Calculations on C2H4N2S2 (P21/c) (at 2 GPa) with HSE06+D3(BJ) (remark: doubtful) yield an effective mass of electrons of 1.44 m₀.
Calculations on C28H24N2O4S4 (P-1, no. 2) with r2SCAN+D3(BJ) (remark: doubtful) yield an effective mass of electrons of 2.21 m₀.
Calculations on ordered Hg0.5Zn0.5O (R-3m, no. 166) (biaxially strained by -2.4% in the (10-10) plane, cell otherwise fixed) with SCAN yield an effective mass of electrons of 0.40 m₀.
With r2SCAN meta-GGA, we obtain for TaLu2YO7 (Cmcm, no. 63) (+1.5% equibiaxial strain in (001)) an effective mass of electrons of 1.16 m₀.
Calculations on Mg6GeO8 (Fm-3m, no. 225) with r2SCAN meta-GGA yield an effective mass of electrons of 0.38 m₀.
Calculations on Ge2H4O2SSe (Pc, no. 7) with rVV10 yield an effective mass of electrons of 0.75 m₀.
With TASK, we obtain for 3R-WS2 (R3m, no. 160) (applied [1-100]–[11-20] shear of +4.5%) (remark: doubtful) an effective mass of electrons of 0.61 m₀.
With r2SCAN meta-GGA, we obtain for In2Zn3Se6 (R3, no. 146) an effective mass of electrons of 0.14 m₀.